Within LDA, Ga3As2Sb (space group P2/m, monoclinic) (remark: doubtful: it includes the strain energy of another functional's geometry) is found to have a formation enthalpy of -0.01 eV per atom.
ZnC2S4 (space group P21/c, monoclinic) was studied in r2SCAN+D3(BJ), where its formation enthalpy equals -0.04 eV per atom.
GaSb3As4 (space group R3m) was studied in PET-OMat-S (machine-learned potential), where its formation enthalpy equals 0.04 eV per atom.
Within PBE+D3(BJ), Cs3SbAsI9 (space group P3m1, trigonal) is found to have a formation enthalpy of -1.36 eV per atom.
TiSnPt2S8 (space group C2/m, monoclinic) was studied in MACE-MPA-0 (machine-learned potential), where its formation enthalpy equals -0.54 eV per atom.
AgIn2 (space group P-3m1, trigonal) was studied in PBEsol, where its formation enthalpy equals 0.00 eV per atom.
Within PBEsol, HgS (space group P63mc, hexagonal) (initial structure: P63mc, variant 1) is found to have a formation enthalpy of -0.17 eV per atom. When HgS (P3121) is measured, the formation enthalpy is -58.2 kJ/mol (298 K, red form).
CuFeSe2 (space group P3m1) was studied in LDA (remark: doubtful: it includes the strain energy of another functional's geometry), where its formation enthalpy equals 0.03 eV per atom.
YPaO4 (space group I41/amd, tetragonal) was studied in PBEsol, where its formation enthalpy equals -3.80 eV per atom.
ScRe6Sn6 (space group P6/mmm, hexagonal) was studied in r²SCAN (remark: doubtful: it includes the strain energy of another functional's geometry), where its formation enthalpy equals 0.27 eV per atom.
Within PBE, ScGaZnO4 (space group R3m, rhombohedral) (remark: doubtful: it includes the strain energy of another functional's geometry) is found to have a formation enthalpy of -2.37 eV per atom.
Pb3SnTi2O9 (space group Cmm2) was studied in PBEsol, where its formation enthalpy equals -2.11 eV per atom.
Nb5B6 (space group Cmmm, orthorhombic) was studied in r²SCAN, where its formation enthalpy equals -0.84 eV per atom.
Within LDA, Zr2Pb4C3Ge3 (space group P3m1) (remark: doubtful: it includes the strain energy of another functional's geometry) is found to have a formation enthalpy of 0.65 eV per atom.
Within r²SCAN, ordered W0.25Mo0.75Te2 (space group Pm, monoclinic) (remark: doubtful: it includes the strain energy of another functional's geometry) is found to have a formation enthalpy of -0.21 eV per atom.
Within PBEsol, Mg3VN3 (space group Cmcm) is found to have a formation enthalpy of -0.92 eV per atom.